Crystal & Case & Method & Remark & Result \\
\hline
low-density a-InGaZnO4 (ρ = 5.53 g/cm³) & Ga atom (neighbours O at 1.81, 1.81 and 1.87 Å; H at 1.66 Å; nearest metal Zn at 3.03 Å; 1.66 Å from the defect) at an O vacancy holding one H (charge +1; as H on metal; the missing O was bonded to 2 In and 1 Ga; nearest metals Ga at 2.0 Å, In at 2.1 Å, In at 2.7 Å, Ga at 3.0 Å and Zn at 3.3 Å) & LAK on r2SCAN geometries & such values missed their lab check; a learned potential made the glass & quadrupole coupling C_Q of ⁷¹Ga 16.4 MHz; field-gradient asymmetry η 0.64 \\
amorphous indium gallium zinc oxide with an atomic ratio of In:Ga:Zn = 10:1:1 & O atom (neighbours Zn at 1.99 Å (which has 5 O), In at 2.00 Å (5 O), In at 2.05 Å (5 O)), melt-quench model no. 2, without defects, 1 eV smearing, energy calibration from the experimental ZnO peak position & r2SCAN with a full core hole & such values missed their lab check; a learned potential made the glass & peak energy of the O K-edge absorption (5th of 5 peaks) 545.2 eV \\
fragmentation of surface-bound Mo(CO)2 into surface-bound Mo(CO) and CO on the silicon-terminated (10-11) face of MoSi2 in its hexagonal form & - & harmonic transition-state theory on RPBE//rev-vdW-DF2 & the surface itself rearranges; only an estimate, as no saddle converged & log10 of the forward rate constant in s⁻¹ (200 °C) 6.8; log10 of the forward rate constant in s⁻¹ (300 °C) 7.8; log10 of the forward rate constant in s⁻¹ (400 °C) 8.5 \\
one Pt atom filling a monovacancy 3.7 Å beneath the Cu(110) surface & - & RPBE on rescaled rev-vdW-DF2 geometries & the same calculation in rev-vdW-DF2 missed its lab check on pure metals & substitution energy (Pt taken from solid Pt, Cu returned to solid Cu) -0.63 eV \\
clean Ru(0001) & (1-ethyl-1,4-cyclohexadiene)(ethylbenzene)ruthenium adsorbed on a full inhibitor layer of ethanol (bound by EtOH → C2H5O* + ½ H2; 5.7 per nm²), 1.57 nm² supercell & rev-vdW-DF2//r2SCAN+rVV10 & not checked against measurements & molecular adsorption energy (negative if bound) -0.67 eV \\
rutile TiO2 with 2 Ti replaced by Al and 1 oxygen vacancy in a supercell of 8 formula units & lowest-energy config. found, (001) film, -2% biaxial strain, SG Cm, ideal rutile axes a ≤ b, single-domain, 0 K, const. strain & r2SCAN+rVV10 with PBEsol's Born charges and ε∞ & this method missed its lab check; undoped rutile TiO2 comes out much too soft & lowest principal static permittivity 27.3; middle principal static permittivity 36.9; highest principal static permittivity 63.3 \\
4H-SiC & complex of a silicon antisite on the carbon site and hydrogen at an interstitial site, 4H polytype, charge -1, Cs symmetry, local vibrational mode: the highest of 3, mainly a stretch of Si-H & r²SCAN & - & isotope shift of the harmonic wavenumber (D in place of the defect's H) -547.6 cm-1; harmonic H/D wavenumber ratio (D in place of the defect's H) 1.396 \\
C2H2* on Si-terminated t-WSi2(112) & - & detailed balance with unit sticking on rev-vdW-DF2 & this method missed its lab check on binding energies & log10 of the desorption rate constant in s⁻¹ (200 °C) -6.2; log10 of the desorption rate constant in s⁻¹ (300 °C) -2.1; log10 of the desorption rate constant in s⁻¹ (400 °C) 0.8 \\
wurtzite GaN with B on 4.17% of the cation sites & (0001) film at +2% biaxial strain, one quasi-random Ga46B2N48 cell, single domain & r²SCAN & the same calculation in r2SCAN+rVV10 missed its lab check & piezoelectric constant d33,f of a clamped film (along its normal) 2.51 pm/V \\
the gas-phase reaction Zr(tBu)4 → ZrH(tBu)3 + Me2C=CH2 & - & PBE0-D3(BJ) & not checked against measurements & reaction enthalpy at 298 K 95.9 kJ/mol; reaction entropy at 298 K and 1 bar 184 J/(mol K) \\
hydroxylated monoclinic ZrO2(001), with 7.5 bridging OH per nm² & reaction O-H* + ZrCp(NMe2)3 → O-Zr(C5H5)(NMe2)2* + HNMe2 (first ligand exchange), 1.07 nm² cell & rev-vdW-DF2//r2SCAN+rVV10 & r2SCAN+rVV10 missed its lab check on barriers & activation barrier (from the adsorbed state) 0.10 eV; transition-state energy (relative to the separated reactants) -0.85 eV; reverse barrier (from the adsorbed products) 0.23 eV \\
interstitial H in amorphous In-Zn-O with an In/Zn atomic ratio of 1/1 & - & r²SCAN & a learned potential made the glass; not checked against measurements; some of its traps are shallow in r2SCAN, and may ionise in a larger cell & standard deviation over sites of the energy as a hydroxyl beside two trapped electrons less that as a hydride (charge -1) 0.52 eV \\